DFT results

Within PET-OMAD-S (machine-learned potential), Mg₃Ca₂Si in R3̄m, No. 166 is found to have a minimum optical phonon frequency ω_min at the Γ point (imaginary modes negative) of 101.9 cm^-1. Within DFT (PBE), Cd3SSe2 in P3m1 is found to have a minimum optical phonon frequency ω_min at the Γ point (imaginary modes negative) of 28.93 cm^-1. Sc2InAl2N5 in R-3m was studied in DFT (PBEsol), where its minimum optical phonon frequency ω_min at the Γ point (imaginary modes negative) equals 111.5 cm^-1. tetragonal silver iodide was studied in PBE+D3, where its minimum optical phonon frequency ω_min at the Γ point (imaginary modes negative) equals 10.83 cm^-1. NiPtAl5 in R3m was studied in PET-OMat-S (machine-learned potential), where its minimum optical phonon frequency ω_min at the Γ point (imaginary modes negative) equals 50.84 cm^-1. L12 Cu₃Pd in Pm3̄m, No. 221 (-2% isotropic strain within the (001) plane) was studied in DFT (PBEsol), where its minimum optical phonon frequency ω_min at the Γ point (imaginary modes negative) equals 148.5 cm^-1. Within DFT (PBE), Sc₂InN₃ in P3̄m1, No. 164 is found to have a minimum optical phonon frequency ω_min at the Γ point (imaginary modes negative) of 112.2 cm^-1. NiCoNb₂Si₂ in R3̄m, No. 166 was studied in SevenNet-l3i5 (machine-learned potential), where its minimum optical phonon frequency ω_min at the Γ point (imaginary modes negative) equals 115.7 cm^-1. O1-nickel dioxide (+1.5% isotropic strain within the (0001) plane) was studied in r2SCAN+rVV10, where its minimum optical phonon frequency ω_min at the Γ point (imaginary modes negative) equals 524.6 cm^-1. TiMo3Te8 in P-6m2 was studied in rVV10, where its minimum optical phonon frequency ω_min at the Γ point (imaginary modes negative) equals 14.90 cm^-1. Within MACE-MPA-0 (machine-learned potential), HfGeSiS6 in P2 is found to have a minimum optical phonon frequency ω_min at the Γ point (imaginary modes negative) of -78.09 cm^-1. Within DFT (PBEsol), Cd2ZnS2Se in I-4m2 is found to have a minimum optical phonon frequency ω_min at the Γ point (imaginary modes negative) of 40.98 cm^-1. Within PET-OMat-S (machine-learned potential), GeSi4C5 in R3m is found to have a minimum optical phonon frequency ω_min at the Γ point (imaginary modes negative) of 131.5 cm^-1. LiCu2 in I4/mmm was studied in PET-OMat-S (machine-learned potential), where its minimum optical phonon frequency ω_min at the Γ point (imaginary modes negative) equals 172.2 cm^-1. Within SevenNet-l3i5+D3(BJ) (machine-learned potential), lanthanum yttrium oxide in P3m1, No. 156 (-1.5% isotropic strain within the (101̄0) plane) is found to have a minimum optical phonon frequency ω_min at the Γ point (imaginary modes negative) of 114.5 cm^-1. Within SevenNet-l3i5 (machine-learned potential), Al₈Ni₃Co in P4/mmm, No. 123 is found to have a minimum optical phonon frequency ω_min at the Γ point (imaginary modes negative) of 68.87 cm^-1. naquite (iron monosilicide) was studied in PET-MAD-S 1.6 (machine-learned potential), where its minimum optical phonon frequency ω_min at the Γ point (imaginary modes negative) equals 207.1 cm^-1. Within optB88-vdW, a sheet of WTe2 is found to have a minimum optical phonon frequency ω_min at the Γ point (imaginary modes negative) of 117.8 cm^-1. Within RPBE, CdZn3SeTe3 in Pmm2 is found to have a minimum optical phonon frequency ω_min at the Γ point (imaginary modes negative) of 43.38 cm^-1. Within DFT (PBEsol), hexagonal NiSe in P63/mmc is found to have a minimum optical phonon frequency ω_min at the Γ point (imaginary modes negative) of 101.7 cm^-1. Within DFT (PBE), CuAu-ordered Ga2AsP in P-4m2 (on the lattice of Al2AsP) is found to have a minimum optical phonon frequency ω_min at the Γ point (imaginary modes negative) of 86.40 cm^-1. Within PET-OMAD-S (machine-learned potential), ZrWO5 in I4mm is found to have a minimum optical phonon frequency ω_min at the Γ point (imaginary modes negative) of -161.8 cm^-1. Within MACE-MPA-0 (machine-learned potential), quartz-type germanium dioxide is found to have a minimum optical phonon frequency ω_min at the Γ point (imaginary modes negative) of 103.7 cm^-1. HfS2 in P42/nmc was studied in DFT (PBE), where its minimum optical phonon frequency ω_min at the Γ point (imaginary modes negative) equals -72.19 cm^-1. gallium in Cmce, No. 64 (8 GPa) was studied in DFT (PBE), where its minimum optical phonon frequency ω_min at the Γ point (imaginary modes negative) equals 78.18 cm^-1. Within DFT-LDA, CdCl2-type manganese(II) chloride (remark: not the ground state) is found to have a minimum optical phonon frequency ω_min at the Γ point (imaginary modes negative) of 151.1 cm^-1. Within DFT (PBE), Cr₂LaKO₆ in P4/mmm, No. 123 (8 GPa) (remark: doubtful) is found to have a minimum optical phonon frequency ω_min at the Γ point (imaginary modes negative) of 129.7 cm^-1. Within DFT (PBEsol), hexagonal La2O3 in P-3m1 (-1.5% uniaxial strain along [1-100]) is found to have a minimum optical phonon frequency ω_min at the Γ point (imaginary modes negative) of 103.7 cm^-1. Within DFT (PBE), Cu₂Ir in I4/mmm, No. 139 is found to have a minimum optical phonon frequency ω_min at the Γ point (imaginary modes negative) of 120.0 cm^-1. Within DFT (PBEsol), Zn2SSe in P3m1 (+3% biaxial strain in the (0001) plane, other dimensions held) is found to have a minimum optical phonon frequency ω_min at the Γ point (imaginary modes negative) of 65.32 cm^-1 and a ⟨ε∞⟩ of 6.705. Within PET-MAD-S 1.6+D3(BJ) (machine-learned potential), InSc₅N₆ in C2/m, No. 12 is found to have a minimum optical phonon frequency ω_min at the Γ point (imaginary modes negative) of 139.6 cm^-1. O3-lithium cobalt oxide (+2% isotropic strain within the (0001) plane) was studied in DFT (PBE), where its minimum optical phonon frequency ω_min at the Γ point (imaginary modes negative) equals 203.3 cm^-1.